DFT results

Compound & Method & Remark & Oxygen interstitial migration energy in the [3-1-20] direction [eV] & Oxygen interstitial migration energy in the [-15-40] direction [eV] \\
\hline
O diffusion along the Σ7 (0001) twist grain boundary in hcp Ru & DFT (r2SCAN) & this method missed its lab check & 1.33 & 1.33 \\